Task: estimate the PBEsol result for Hf4Zr3N7 [R-3m] (+4.5% shear strain between [0001] and [1-100]).
Answer: theoretical energy band gap 0.00 eV

Task: estimate the r2SCAN result for Re$_3$B [Cmcm].
Answer: largest Re–ligand distance in the first coordination shell 2.243 angstrom